DFT results

PBEsol ΔSCF on r2SCAN+rVV10 geometries run on amorphous InGaZnO4 with a surface OH density of 6.9 nm⁻², surface Ga atom (bonded to 3 O, and to C of the adsorbate; 2.0 Å below the adsorbate-free surface's top heavy atom) beside reacted AlEt3 (split into C4H10Al (on O) and C2H5 (on Ga)), coverage 0.86 per nm² (remark: its lab check passed, but had no case like this; one small patch, and a learned potential made the glass; the surface is metastable, as it has a lower form; its calibration, in a metal, may not carry over; other products may be lower) finished: Ga 2p3/2 binding energy (referenced to the vacuum level of the adsorbate-free surface, calibrated to one measured line) = 1121.41 eV
PBEsol ΔSCF on r2SCAN+rVV10 geometries run on clean Ru(0001) surface, Ga atom (in ClGa; bonded to Cl, and to 3 Ru of the surface) of reacted GaCl3 (split into ClGa (on Ru) and 2 × Cl (on Ru)), coverage 0.99 per nm² (remark: its lab check passed, but had no case like this; its calibration, in a metal, may not carry over; other products may be lower) finished: E_B(Ga 2p3/2) (E_F = 0, calibrated to one experimental line) = 1116.38 eV
PBEsol ΔSCF on r2SCAN+rVV10 geometries run on bare GaAs(110) surface, surface Ga atom (bonded to 3 As, and to O of the adsorbate; 0.5 Å below the adsorbate-free surface's top heavy atom) beside intact adsorbed EtOH, coverage 0.74 per nm² (remark: its lab check passed, but had no case like this; its calibration, in a metal, may not carry over) finished: Ga 2p3/2 binding energy (referenced to the vacuum level of the adsorbate-free surface, calibrated to one measured line) = 1121.82 eV
PBEsol ΔSCF on r2SCAN+rVV10 geometries run on hydroxylated (010) face of beta-Ga2O3 bearing 5.8 terminal and 5.8 bridging OH groups per square nanometer, Ga atom (in C2H6Ga; bonded to 2 C, and to 2 O of the surface) of the adsorbed product of the step O-H* + GaMe3 → O-GaMe2* + CH4, coverage 0.73 per nm² (remark: its lab check passed, but had no case like this; its calibration, in a metal, may not carry over; the product may have lower forms) finished: Ga 2p3/2 binding energy (referenced to the vacuum level of the adsorbate-free surface, calibrated to one measured line) = 1122.03 eV
PBEsol ΔSCF on r2SCAN+rVV10 geometries run on (0001) surface of GaN with three chlorine atoms for every four outermost gallium atoms (remark: its lab check passed, but had no case like this; the slab has an unscreened polarization field; its calibration, in a metal, may not carry over) finished: Ga 2p3/2 core-level binding energy of an interior atom about 6 Å below the surface (relative to vacuum, calibrated against one experimental peak) = 1123.24 eV
PBEsol ΔSCF on r2SCAN+rVV10 geometries run on hydroxyl-covered (0001) face of alpha-Al2O3 bearing 15.3 bridged OH groups per square nanometre, Ga atom (bonded to 3 C, and to O of the surface) of intact adsorbed GaMe3, coverage 0.73 per nm² (remark: its lab check passed, but had no case like this; its calibration, in a metal, may not carry over) finished: Ga 2p3/2 binding energy (referenced to the vacuum level of the adsorbate-free surface, calibrated to one measured line) = 1120.82 eV
r2SCAN ΔSCF on r2SCAN+rVV10 geometries run on amorphous SiO2 with a surface OH density of 4.1 nm⁻², Ga atom (in C2H5Ga; bonded to C, and to 2 O of the surface) of the adsorbed product of the step O-H* + O-GaEt2* → (O)2GaEt* + C2H6 (earlier: GaEt3 binds at O-H and loses Et as C2H6), coverage 0.69 per nm² (remark: its lab check passed, but had no case like this; one small patch, and a learned potential made the glass; the surface is metastable, as it has a lower form; its calibration, in a metal, may not carry over; the product may have lower forms) finished: Ga 2p3/2 binding energy (referenced to the vacuum level of the adsorbate-free surface, calibrated to one measured line) = 1124.31 eV
PBEsol ΔSCF on r2SCAN+rVV10 geometries run on p(2×1)-O/Mo(110) (0.5 ML, threefold hollow), Ga atom (bonded to 3 C, and to O of the surface) of intact adsorbed GaMe3, coverage 0.89 per nm² (remark: its lab check passed, but had no case like this; its calibration, in a metal, may not carry over; at best metastable, as a reacted form is lower) finished: E_B(Ga 2p3/2) (E_F = 0, calibrated to one experimental line) = 1116.46 eV